Calculated properties

a-SiO2 with 4.1 Si-CH3 groups/nm², etch step (*O)3Si(CH3) + HF(g) + NH3(g) → (*O)2SiF(CH3) + *OH + NH3(g) (HF breaking the Si-O back bond, with NH3 as the proton's relay), at the Si that starts bonded to O at 1.62, O at 1.64, O at 1.67 and C at 1.85 Å, whose 1.62 Å bond breaks, 1.45 nm² cell
functional: HSE06-D3(BJ)//r2SCAN+rVV10
remark: not checked against measurements; one patch of a glass that a learned potential made; one site of one small amorphous model
co-adsorption energy of both molecules before reaction (negative if bound): -1.07 eV
reaction energy (from the separated reactants to the separated products, at the best site found): -2.07 eV